Formula; Symmetry; Case; Method; Result
Tl2PbS2; P-3m1; -; r²SCAN; net magnetic moment 0.00 μB per atom
GeMnPd; P6̄2m, no. 189; -; r²SCAN; "density 8.42 g/cm³; energy above competing phases -23 meV/atom; cohesive energy 4.14 eV/atom; states at Fermi level 0.41 per eV per atom"
ordered Cd₀.₂Zn₀.₈Te; I4̄, no. 82; temperature: 600, bands: hse06, carriers: electrons, doping: 19; AMSET without the carriers' screening of phonons (r²SCAN's bands fitted to HSE06's, with spin-orbit coupling); "Seebeck coefficient with 10¹⁹ electrons per cm³ at 600 K by AMSET -136 μV/K; peak power factor with electrons at 600 K by AMSET 5.2 μW/(cm K²); peak power factor with electrons at 600 K by AMSET along the best axis 5.2 μW/(cm K²); ratio of the best axis's peak power factor with electrons at 600 K by AMSET to the worst axis's at that doping 1.0; peak figure of merit with electrons at 600 K for an assumed lattice 0.26"
CuAlTe2; I-42d; window: 130 250; HSE; "strongest infrared line between 130 and 250 cm⁻¹ in HSE06 160 cm⁻¹; strength of the strongest infrared line between 130 and 250 cm⁻¹ in HSE06 20 km/mol per formula unit; strength per volume of all the infrared lines between 130 and 250 cm⁻¹ in HSE06 0.50 km/mol per Å³; share of the strongest infrared line between 130 and 250 cm⁻¹ in the strength of all, in HSE06 3 %; highest vibration at Γ, without the longitudinal shift, in HSE06 325 cm⁻¹"